Calculated properties

r2SCAN+D3(BJ)-ATM run on InSc4N5 (I4/m) finished: ε(0) = 39.5
DFT-PBEsol run on Mg2ZnO3 (P-3m1), ε_biax = +1% in the (11-20) plane, all other strains zero finished: ε(0) = 15.2
DFT-PBEsol run on Hf3ZrO8 (P-4m2) (remark: doubtful) finished: ε(0) = 60.2
DFT-PBEsol run on Zn2SSe (P3m1), uniaxial strain ε = -0.75% along [0001] finished: ε(0) = 9.4
DFT-PBE run on defect chalcopyrite CdAl2Te4 (I-4) finished: ε(0) = 10.7
DFT-PBEsol run on cuprous tetrachloroaluminate (P-42c), uniaxial strain ε = -0.5% along [001] finished: ε(0) = 4.6
DFT-PBE run on TiGeO4 (Cmmm) (remark: doubtful) finished: ε(0) = 151.5
DFT-PBEsol run on magnesium metasilicate (Imm2), relaxed from the Cm phase finished: ε(0) = 12.4; vs expt.: MgSiO3 (phase not stated): static permittivity = 6 (ceramic, at 1 MHz)
DFT-PBE run on zinc monoxide, uniaxial strain ε = +1% along [0001] (remark: doubtful) finished: ε(0) = 11.3; vs expt.: unstrained ZnO (wurtzite, P63mc): static permittivity = 9
DFT-r2SCAN run on stannite-type CuZn2GaS4, uniaxial strain ε = +2% along [001] finished: ε(0) = 9.1
DFT-PBE run on MgTe (F-43m) finished: ε(0) = 8.0; vs expt.: MgTe (β, wurtzite, P63mc): static permittivity = 6.1
DFT-PBEsol run on ZrHf2N4 (R3m) (remark: doubtful) finished: ε(0) = 72.5
DFT-PBE run on 4H-SiC (P63mc), +1% biaxial strain in the (0001) plane finished: ε(0) = 10.6; vs expt.: unstrained SiC (4H, P63mc): static permittivity = 9.7 (300 K)
DFT-PBEsol run on matlockite-type PbFBr finished: ε(0) = 40.4
DFT-PBE run on Ba2AlTaO6 (P4/mmm) finished: ε(0) = 49.9
DFT-PBEsol run on MgZnO2 (R-3m) finished: ε(0) = 16.2